First-principles data

GGA-PBEsol predicts that a (100) superlattice of rutile TiO2 and GeO2 (3 and 3 cation planes in turn, stress-free, space group P2/m, the ideal rutile cell's axes, single domain at 0 K and fixed strain) (remark: the same calculation in r2SCAN+rVV10 missed its lab check; undoped rutile TiO2 comes out much too soft) has a directionally averaged static relative permittivity εr of 94.1, an ε⊥(ω = 0) normal to the layers of 30.3, a static relative permittivity along the a axis of 30.3, a b-axis static k value of 47.9 and an εc(0) of 204. harmonic transition-state theory on RPBE//rev-vdW-DF2 predicts that splitting of molecularly adsorbed H2 into 2 H adatoms on Si/Ti-terminated Ti5Si3(0001) (remark: its magnetic state may differ from rev-vdW-DF2's; the program warned about an electronic state; the saddle is mainly another motion than the bond's breaking) has a log10 of the backward rate constant in site⁻¹ s⁻¹ at 300 °C and unit coverages of -6.5 and a log10 of the reaction probability per incident gas molecule at 300 °C of -1.7. CCSD(T)//ωB97X-D3(BJ) predicts that the gas-phase dissociative ionization e⁻ + GeHI3 → GeI3⁺ + H + 2 e⁻ (remark: not checked against measurements) has a reaction threshold energy from thermochemistry at 0 K of 10.56 eV. transition-state theory on ωB97M(2)//ωB97M-V predicts that the gas-phase reaction In(NMe2)3 + H2S → In(NMe2)2(SH) + HNMe2 (remark: not checked against measurements; the reactants first form a complex; the barrier from the reactants' complex may be much higher) has a lg(k′/s⁻¹) at 200 °C and 100 Pa coreactant partial pressure, pseudo-first-order of 4.7, a lg(k′/s⁻¹) at 300 °C and 100 Pa coreactant partial pressure, pseudo-first-order of 4.2 and a lg(k′/s⁻¹) at 400 °C and 100 Pa coreactant partial pressure, pseudo-first-order of 4.0. r2SCAN ΔSCF on r2SCAN+rVV10 geometries gives a C atom (bonded to 3 C and Ru; one of 3 alike) of intact adsorbed (2,4-dimethylpentadienyl)(ethylcyclopentadienyl)ruthenium on Ru(0001)-p(2×2)-O (θ = 1/4, hcp sites) (at a coverage of 0.99/nm²) (remark: not checked against measurements) a core-level C 1s binding-energy shift (relative to C bonded to 3 C and Ru in gaseous Ru(EtCp)(dmpd), 1.42, 1.43, 1.50 and 2.23 Å from its heavy neighbours, after adding the adsorbate-free surface's work function) of 0.41 eV, an initial-state part of the C 1s shift (relative to C bonded to 3 C and Ru in gaseous Ru(EtCp)(dmpd), 1.42, 1.43, 1.50 and 2.23 Å from its heavy neighbours, after adding the adsorbate-free surface's work function) of 2.03 eV and a final-state (screening) part of the C 1s shift (relative to C bonded to 3 C and Ru in gaseous Ru(EtCp)(dmpd), 1.42, 1.43, 1.50 and 2.23 Å from its heavy neighbours, after adding the adsorbate-free surface's work function) of -1.62 eV. r2SCAN meta-GGA predicts that a Ga atom (bonded to 4 O; 3.92 Å from the defect) at interstitial H (charge -1; as H on metal; nearest metals In at 1.9 Å, In at 2.1 Å, In at 2.8 Å, In at 2.8 Å and Zn at 2.9 Å) in low-density a-InGaZnO4 model with ρ = 4.75 g·cm⁻³ (remark: such values missed their lab check; a learned potential made the glass; the structure isn't a minimum in HSE06; usually not the lowest form at this charge) has a ⁷¹Ga NMR quadrupolar coupling parameter C_Q of 17.8 MHz and an electric field gradient asymmetry parameter of 0.80. PBEsol on HSE06 geometries gives a Ni substitutional on Hf (Ni(Hf)) in monoclinic HfO2 (P2_1/c) (charge +2, spin 1, about C1 symmetry, nucleus: Hf with 7 O at 2.01 to 2.28 Å, 4.04 Å from the atom with the most spin) (remark: a lower, rearranged state exists) an atomic spin population (Voronoi partitioning) of -0.009 electrons. ωB97M-V//ωB97X-D3(BJ) predicts that dissociative electron capture by gaseous SiOFBr to give SiFBr⁻ and atomic oxygen (remark: not checked against measurements) has a reaction threshold energy from thermochemistry at 0 K of 4.45 eV. RPBE//r2SCAN+rVV10 gives the reaction ZnCl2* + en(g) → ZnCl2(en)* (en = ethylenediamine) at a top Zn atom (originally bonded to 3 O) on bare wurtzite ZnO(10-10) (1.34 nm² cell) (remark: not checked against measurements; a state may be metastable) a ligand uptake energy (negative = exothermic) of -1.22 eV. RPBE//rev-vdW-DF2 gives the reaction Rh(hfac)(CO)2* + O* → Rh(CO)2* + CF3C(O)2CHC(CF3)O* on Rh(111) (hfac: hexafluoroacetylacetonate) (remark: the saddle is only one stage's, and another may be higher; DFT didn't follow the whole path) an activation energy relative to the separately adsorbed reactants of 1.28 eV. ωB97X-D3(BJ) gives gaseous SiH2ClOOH a dipole moment of 0.36 D. r2SCAN+rVV10 predicts that the etch step (*O)SiF3 + CHF3(g) → *OCHF2 + SiF4(g) (CHF3 breaking the last Si-O back bond; once the site has reacted with 1 HF) on non-crystalline SiO2 bearing 4.1 fluorine atoms per nm² (reaction site: Si, initial bonds to F: 1.56, 1.57 and 1.57 Å, to O: 1.61 Å, bond broken: 1.61 Å, cell area: 1.45 nm²) (remark: one patch of a glass that a learned potential made; one site of one small amorphous model; the surface is metastable, as it has a lower form) has a change in the slab's outward dipole per simulation cell on going from the unreacted surface to the saddle point of 0.11 e Å and a change in outward dipole moment per cell after the reaction step and removal of any gaseous product, relative to the surface before the step of -0.08 e Å.